First-principles data

According to r2SCAN+rVV10, the band of the O-H stretch of OH bonded to Ga (one mode per cell) at the reacting site before the step O-SiH3* + H2O → O-SiH2(OH)* + H2 (earlier: SiH3(NiPr2) binds at O-H and loses NiPr2 as HNiPr2) on amorphous InGaZnO$_4$ with a surface OH density of 6.9 nm⁻² (lateral cell size 1.2 nm²) (remark: such values missed their lab check in r2SCAN+rVV10; one small patch, and a learned potential made the glass) has a harmonic wavenumber of 3804 cm-1, an anharmonic wavenumber (Morse estimate) of 3619 cm-1 and a harmonic wavenumber with D in place of H of 2769 cm-1.
At the DFT-HSE06 level, tungsten replacing aluminum (W$_\text{Al}$) in ordered AlSb$_{0.75}$As$_{0.25}$ in P$\bar{4}$3m, #215 (chemically ordered alloy) shows a highest stable charge of 1 e and a lowest stable charge of 0.00 e.
According to optB88-vdW//rev-vdW-DF2, the elementary step SiH$_2$I$_2$* → SiH$_2$I* + I* on the I-precovered (5.2 per nm²) Si-terminated NbSi$_2$(10$\bar{1}$2) surface (simulation cell of 1.53 nm² in the surface plane) (remark: not checked against measurements; the surface itself rearranges; an adsorbed state may be short-lived) has a reaction energy (each species adsorbed separately) of -0.80 eV.
At the rev-vdW-DF2//r2SCAN+rVV10 level, the reaction MoO2Cl2 → MoO2Cl* + Cl* (dissociative adsorption) on O-precovered Mo(110) (0.5 ML, 3-fold hollows, 2×1 overlayer) (1.12 nm² slab cell) (remark: r2SCAN+rVV10 missed its lab check on barriers; a lower path may exist; its electronic state is in doubt; other bonds change too; the path was followed in a higher electronic state) shows a transition-state energy (relative to the separated reactants) of -1.70 eV and a reverse barrier of 0.44 eV.
According to DFT-r2SCAN, a non-defective Si–O bond near the monoclinic HfO$_2$(001)/amorphous SiO$_2$ interface (0.6 Å into the amorphous SiO2 from interface 1, total charge 0, reaction: Si-O + HCl → Si-Cl + H-O) (remark: one path at one site in one model; the bonds that change differ from those named; an end point may not be fully relaxed; only H's modes are counted; not checked against measurements) has a zero-point correction to the forward barrier (with hydrogen) of -0.078 eV, a zero-point correction to the forward barrier (with deuterium) of -0.055 eV, a zero-point correction to the reverse barrier (with hydrogen) of -0.155 eV, a zero-point correction to the reverse barrier (with deuterium) of -0.110 eV, a zero-point correction to the reaction energy (with hydrogen) of 0.077 eV and a zero-point correction to the reaction energy (with deuterium) of 0.055 eV.
At the rev-vdW-DF2//r2SCAN+rVV10 level, the reaction O-Sb(OEt)2* + Se(SiMe3)2 → O-Sb(OEt)(Se(SiMe3))* + SiMe3(OEt) (ligand swap with a co-reactant; following O-H* + Sb(OEt)3 → O-Sb(OEt)2* + EtOH; the grafted Sb is bonded to one O of the surface) on SiO$_2$(101) surface (α-cristobalite) bearing 4.9 OH/nm² as single silanols (1.63 nm² slab cell) (remark: not checked against measurements; includes a rearrangement after desorption) shows a desorption energy of the gaseous product of -0.18 eV.
According to RPBE at r2SCAN's lattice, a complex of beryllium replacing gallium and sulfur replacing oxygen (Be$_\text{Ga}$–S$_\text{O}$) in monoclinic Ga$_2$O$_3$ (charge +1, at a 4-fold site of Ga and a 3-fold site of O, C1 symmetry, local vibrational mode: the only one) (remark: its lab check passed, but had no case like this; may lie within the host's longitudinal optical band) has a harmonic wavenumber of 860 cm-1.
At the DFT-HSE06 level, a regular Si-Si bond with added H and F near the interface of SiO2 on Si(001) (model 3) (1.6 Å deep in Si, measured from interface 1) (remark: one site in one model; the passivant doesn't stay bonded at the defect; the defect moves or rebonds away from this site) shows a net spin moment (charge state +2) of 0.00 μB.
According to LAK on r2SCAN geometries, a Zn atom (bonded to 4 O at 1.89 to 2.14 Å) in a-InGaZnO (In:Ga:Zn = 2:3:1) (pristine, quenched model 4) (remark: such values missed their lab check; a learned potential made the glass) has a quadrupole coupling C_Q of ⁶⁷Zn of 36.0 MHz.
According to DFT-HSE06, an H-containing As vacancy near the interface of Al$_2$O$_3$ on an Ga-terminated GaAs(001) surface (1.7 Å from interface 1 into the GaAs, whose upper (001) face is cation-terminated and abuts Al$_2$O$_3$) (remark: one site in one model; includes a wider rearrangement of the stack; the passivant doesn't stay bonded at the defect; its depth differs with its charge; not checked against measurements) has a passivation reaction energy (negative if exothermic) exchanging atoms with H2 molecules (Fermi level at mid-gap of GaAs) of -0.54 eV.
At the r2SCAN-D4//ωB97X-D3(BJ) level, the protonolysis reaction W(CH$_3$O)Br$_4$(g) + CH$_3$OH(g) → W(CH$_3$O)$_2$Br$_3$(g) + HBr(g) (remark: the same calculation in ωB97M-V missed its lab check on activation energies; strong spin-orbit coupling is left out) shows an activation enthalpy at 298 K (from separated reactants, doublet path) of -30.6 kJ/mol.
According to DFT-HSE06, niobium replacing magnesium (Nb$_\text{Mg}$) in MgO (magnesium oxide) in Fm$\bar{3}$m, #225 (μ$_{tot}$(q = +2) = 1 μB, μ$_{tot}$(q = +1) = 2 μB) (remark: the carrier changes its orbital on the way; from an extrapolated curve; such barriers missed their lab check, and real ones can be far lower) has a classical capture barrier from the configuration-coordinate curves (electron capture at charge +2) of 0.52 eV and a classical capture barrier from the configuration-coordinate curves (hole capture at charge +1) of 1.09 eV.
At the r2SCAN+rVV10 level, one N2 molecule in amorphous Sc$_2$O$_3$ network (at one cell's bottleneck, in a ring of 4 Sc and 4 O atoms, centred 1.25 Å from the nearest atom of the undisturbed glass, closest contact N to O 2.25 Å) (remark: a learned potential made the glass; bonds of the glass change; for the intact gas, which may also react with the glass; one of the path's saddles is unconfirmed, so the barrier may be too low; a lower path may be missing) shows a length of the hop over the barrier of 2.4 Å, a largest net move of an atom of the glass in the hop over the barrier of 0.9 Å, a barrier of that single hop from its shallower side (at coarser settings) of 0.16 eV and a barrier of that single hop from its deeper side (at coarser settings) of 0.47 eV.
According to G0W0@ωB97X-D3(BJ)//ωB97X-D3(BJ), gaseous SeH(OiPr) (name: hydrido(isopropoxo)selenium) has a binding energy of occupied level 7 (counted from the highest, with levels of like energy grouped) of 14.0 eV, a binding energy of occupied level 8 (counted from the highest, with levels of like energy grouped) of 14.2 eV, a binding energy of occupied level 9 (counted from the highest, with levels of like energy grouped) of 15.1 eV, a binding energy of occupied level 10 (counted from the highest, with levels of like energy grouped) of 15.7 eV, a binding energy of occupied level 11 (counted from the highest, with levels of like energy grouped) of 16.7 eV and a binding energy of occupied level 12 (counted from the highest, with levels of like energy grouped) of 19.4 eV.
According to LAK on r2SCAN geometries, AlP (space group F-43m) doped with 7.6×10²⁰ cm⁻³ Be occupying 3.12% of the Al sublattice (neutral dopants arranged periodically, fixed undoped r2SCAN cell, without spin-orbit interaction) (remark: the same calculation in HSE06 missed its lab check) has a calculated change in the band gap (undoped host with as many holes in jellium) of 0.025 eV, an optical effective mass (undoped host with as many holes in jellium) of 0.674 m_e and a unscreened plasma energy (undoped host with as many holes in jellium) of 1.25 eV.
At the r2SCAN on r2SCAN+rVV10 geometries level, a C atom (bonded to H, 2 C and Ru, and to Hf of the surface; one of 2 alike) of intact adsorbed Ru(EtCp)2 on bare monoclinic-phase HfO$_2$ (001) substrate (coverage 0.95 × 10¹⁴ cm⁻²) (remark: the surface is metastable, as it has a lower form; partly dissociated, with a bond stretched by over 18%; a bond of the surface opens) shows a Bader charge of C (ground state) of -0.34 e, a Bader charge of C (with the core hole, counting its charge) of -1.34 e, an adsorbate's gain of Bader electrons with the core hole (which overstates the charge transfer) of 0.21 and a range of the initial-state C 1s shifts over the like atoms (highest less lowest) of 0.23 eV.